Calculated properties

Crystal	Space group	Case	Functional	Formation energy [eV]
Ba3Y2Cu2PtO10	C2/m	neutral v_Ba defect, under Ba-rich conditions, 4i site with fractional coordinates 0.15, 0, 0.54	r2SCAN	7.05
Sc6CN2	C2/m	neutral v_C defect, C-rich	r2SCAN	2.49
t-selenium	-	neutral v_Se defect, Se-rich	r2SCAN+rVV10	1.38
ScPdZn	Cmcm	neutral v_Pd defect, Pd-rich	r2SCAN	2.42
Hf5Te4	I4/m	neutral v_Te defect, Te-rich	r2SCAN	3.70
Sr3MgGeN4	Pnna	neutral v_Sr defect, 8e site (0.11, 0.15, 0.41), under Sr-rich conditions	r2SCAN	4.85
epsilon-Cu3Sn	Cmcm	neutral v_Cu defect, at (0.25, 0.88, 0.25), Wyckoff 8g, in the Cu-rich regime	r2SCAN	0.27
beta-Si3N4	P63/m	neutral Si vacancy, Si-rich	r2SCAN	11.94